CdSn2ZnO4 in Imm2, at 3 GPa / HSE06@PBE / calculated E$_{g}$ 1.06 eV
w-BN, +2% (10-10) biaxial strain, out-of-plane dimension fixed / PBE / average nearest-neighbor distance ⟨d$_{NN}$⟩ 1.572 Å / shortest center-to-vertex distance in the N coordination polyhedron 1.572 Å / maximum first-shell N–neighbour separation r$_{max}$ 1.617 Å
AsTe in P6$_{3}$/mmc, starting model isostructural with NiAs / r²SCAN (remark: doubtful) / energy difference ΔE vs. the rock salt (B1) structure 113.3 meV atom⁻¹
SnZnSeTe in P3m1 / PET-MAD-S 1.6 (machine-learned potential) / c$_{11}$ 52.09 GPa / c$_{12}$ 22.75 GPa / c$_{13}$ 19.05 GPa / c$_{33}$ 38.81 GPa / c$_{44}$ -3.37 GPa
ordered Ni$_{3}$Ge$_{0.5}$Si$_{0.5}$ in P4/mmm, -2% [001] uniaxial strain / PBE / E(ε) − E(0) 2.499 meV atom⁻¹ / longitudinal stress in uniaxial tension (+) or compression (−) -3.635 GPa
Ta$_{2}$NbMoCo$_{8}$ in P3m1, -1.6% [0001] uniaxial strain / PET-OMat-S (machine-learned potential) / atomic volume 12.4 Å3/atom
w-BAs, +2% (0001) biaxial strain / WC / E(ε) − E(0) 11.91 meV atom⁻¹ / mean biaxial stress (tension positive) 7.105 GPa
ReTe$_{2}$ in P6$_{3}$/mmc / SCAN / electronic DOS g(E$_{F}$) 0.720 states/eV per atom
Fe4Co3 in R3, at 10 GPa / LAK / density of states within about 0.2 eV of the Fermi energy 0.763 states/eV per atom / spin polarisation in the vicinity of the Fermi level -68.26 % / largest single-site spin moment (m$_{max}$) 2.831 Bohr magnetons
Hf3TiN4 in Pm-3m / AM05 / atomic volume 10.9 Å3/atom
NbV$_{3}$O$_{8}$ in Cmmm, shear strain of +3.38% between the [001] and [010] directions / r²SCAN / net magnetization 0.33 μB per atom
Ni3Ga in Pm-3m / PBE (remark: without LO-TO splitting) / maximum zone-center phonon frequency (no LO-TO splitting) 268 cm⁻¹